MgNi2Te3 [P6322], -0.8% (0001) biaxial strain / PET-OMat-S (machine-learned potential) / energy relative to the unstrained cell 0.727 meV/atom / mean in-plane stress, positive in tension -0.665 GPa
PuGe [Pnma], +1% (100) biaxial strain / PET-OMat-S (machine-learned potential) (remark: doubtful: it relaxed to a cell whose proportions differ from the given one's by over 8%) / energy relative to the unstrained cell 1.185 meV/atom / mean in-plane stress, positive in tension 0.790 GPa
Rb2AgTlF6 [C2/m], +1% axial strain in the [100] direction / PET-OMAD-S (machine-learned potential) / energy relative to the unstrained cell 0.149 meV/atom / uniaxial stress, positive in tension 0.260 GPa
AlAs, -2% (001) biaxial strain / GFN1-xTB (tight binding) / energy relative to the unstrained cell 4.532 meV/atom / mean in-plane stress, positive in tension -1.727 GPa
Mo3RuCN [Imm2], -0.5% uniaxial strain along [100] / PBEsol / energy relative to the unstrained cell 0.538 meV/atom / uniaxial stress, positive in tension -2.626 GPa
cubic perovskite TlNiF3, -2% (110) biaxial strain / HSE06 / energy relative to the unstrained cell 5.104 meV/atom / mean in-plane stress, positive in tension -3.014 GPa
Y6WO12 [R-3], +1% axial strain in the [0001] direction / r2SCAN / energy relative to the unstrained cell 0.843 meV/atom / uniaxial stress, positive in tension 2.159 GPa
BaCa3Ge4O12 [Pm], biaxially strained by -3.6% in the (100) plane, cell otherwise fixed / rigid-ion Morse (force field) (remark: doubtful) / energy relative to the unstrained cell 49.20 meV/atom / mean in-plane stress, positive in tension -21.88 GPa
Sc5AgS8 [F-43m], -0.5% (111) biaxial strain / r2SCAN / energy relative to the unstrained cell 0.454 meV/atom / mean in-plane stress, positive in tension -0.588 GPa
TiGeSe [P4/nmm], +1% strain along [100], no Poisson relaxation / BEEF-vdW / energy relative to the unstrained cell 0.962 meV/atom / uniaxial stress, positive in tension 1.895 GPa
NbP2 [C2/m], +1% (001) biaxial strain / r2SCAN / energy relative to the unstrained cell 3.062 meV/atom / mean in-plane stress, positive in tension 2.931 GPa
Mg3Hg2STe4 [R3m], +2% axial strain in the [1-100] direction / PBEsol / energy relative to the unstrained cell 1.518 meV/atom / uniaxial stress, positive in tension 0.789 GPa
MgGa2O4 [Pnma], +3.38% shear, axes [100] and [010] / PBEsol / energy relative to the unstrained cell 1.858 meV/atom / shear stress 1.852 GPa
Pb4HgTe5 [I4/mmm], biaxially strained by +2% in the (001) plane, cell otherwise fixed / PBEsol / energy relative to the unstrained cell 8.572 meV/atom / mean in-plane stress, positive in tension 2.071 GPa
La3AsS3 [P21/m], -1.6% axial strain in the [001] direction / r2SCAN / energy relative to the unstrained cell 1.791 meV/atom / uniaxial stress, positive in tension -1.235 GPa
GdPd2Si2 [I4/mmm], -4.5% axial strain in the [001] direction / CHGNet 0.3.0 (machine-learned potential) / energy relative to the unstrained cell 5.595 meV/atom / uniaxial stress, positive in tension -2.458 GPa
Pb5S2Se2Te [C2/m], -2.25% strain along [010], no Poisson relaxation / PBEsol / energy relative to the unstrained cell 6.683 meV/atom / uniaxial stress, positive in tension -3.465 GPa
CoPd [Pmma], -1.5% biaxial strain in the (001) plane / MEAM (force field) / energy relative to the unstrained cell 11.09 meV/atom / mean in-plane stress, positive in tension -9.479 GPa
AuRhGeS4 [Imma], -0.75% (100) biaxial strain / r2SCAN / energy relative to the unstrained cell 1.245 meV/atom / mean in-plane stress, positive in tension -1.362 GPa
Hg3Zn5S6Te2 [P3m1], -0.5% axial strain in the [0001] direction / MACE-MPA-0 (machine-learned potential) / energy relative to the unstrained cell 0.154 meV/atom / uniaxial stress, positive in tension -0.391 GPa
CuAuSn [I4/mmm], +3% (001) biaxial strain / LDA (remark: doubtful) / energy relative to the unstrained cell 9.878 meV/atom
Fe6GaTl [P4/mmm], +1.5% biaxial strain in the (001) plane / LDA / energy relative to the unstrained cell 2.192 meV/atom / mean in-plane stress, positive in tension 1.879 GPa
Pd5Au2Cu [I4/mmm], +2.25% strain along [100], no Poisson relaxation / SevenNet-0 (machine-learned potential) / energy relative to the unstrained cell 4.782 meV/atom / uniaxial stress, positive in tension 4.083 GPa
HfSn4Se10 [P-3m1], -1.5% axial strain in the [1-100] direction / r2SCAN+D3(BJ) / energy relative to the unstrained cell 2.022 meV/atom / uniaxial stress, positive in tension -1.626 GPa
C4Si [R3m], +2.4% strain along [0001], no Poisson relaxation / MEAM (force field) / energy relative to the unstrained cell 7.616 meV/atom / uniaxial stress, positive in tension 14.72 GPa
FePd6Ni2 [Fmmm], -1.2% (001) biaxial strain / PET-OMat-S (machine-learned potential) / energy relative to the unstrained cell 2.409 meV/atom / mean in-plane stress, positive in tension -2.417 GPa
Sc3VRu4 [R-3m], biaxially strained by +1.5% in the (0001) plane, cell otherwise fixed / PET-OMat-S (machine-learned potential) / energy relative to the unstrained cell 7.381 meV/atom / mean in-plane stress, positive in tension 4.849 GPa
Au4Cu3In [I4/mmm], +2.4% axial strain in the [100] direction / PET-OMAD-S (machine-learned potential) / energy relative to the unstrained cell 1.215 meV/atom / uniaxial stress, positive in tension 1.036 GPa
CdZn3O4 [P-4m2], -1.5% (001) biaxial strain / WC / energy relative to the unstrained cell 1.541 meV/atom / mean in-plane stress, positive in tension -1.313 GPa
NaBaTiBiO6 [F-43m], +0.5% (001) biaxial strain / r2SCAN / energy relative to the unstrained cell 0.531 meV/atom / mean in-plane stress, positive in tension 1.621 GPa
URe2 [P63/mmc], +1% axial strain in the [0001] direction / MACE-MPA-0 (machine-learned potential) / energy relative to the unstrained cell 1.160 meV/atom / uniaxial stress, positive in tension 2.067 GPa
K4Pt2Te3Se [Cm], biaxially strained by +1.6% in the (100) plane, cell otherwise fixed / MACE-MPA-0 (machine-learned potential) / energy relative to the unstrained cell 3.575 meV/atom / mean in-plane stress, positive in tension 1.075 GPa